Computed values

Formula, Symmetry, Theory, Remark, Formation energy from the elements [eV atom⁻¹], observed
Hf3W3Al2C4, "P3m1, trigonal", DFT-PBEsol, -, -0.5, -
NaScZn4N4, "P2/m, monoclinic", DFT-r2SCAN, -, -0.4, -
HfNF, "F-43m, cubic", DFT-PBE, -, -2.6, -
Fe2CoNi, "P4/mmm, tetragonal", DFT-PBE, doubtful, 0.0, -
BiNbSe4, "P2/m, monoclinic", PBE+D3(BJ), -, -0.5, -
NiAs-type SnCu, "P63/mmc, hexagonal", DFT-PBEsol, -, 0.0, -
NiCo3Si8, "Cmmm, orthorhombic", DFT-PBEsol, -, -0.6, -
Hf5Zr5Pt6, Amm2, DFT-r2SCAN, -, -0.9, -
Cu3Ga, "Pmmm, orthorhombic", RPBE, doubtful: it includes the strain energy of another functional's geometry, 0.0, -
Hf2SSe3, "C2, monoclinic", LAK, doubtful: it includes the strain energy of another functional's geometry, -1.3, -
Sr2SnZrO6, "P4/mmm, tetragonal", DFT-PBE, -, -2.7, -
hafnium monosilicide, "Cmmm, orthorhombic", PET-OMat-S (machine-learned potential), -, -0.5, HfSi (Pnma): formation enthalpy = -142 kJ/mol (298 K)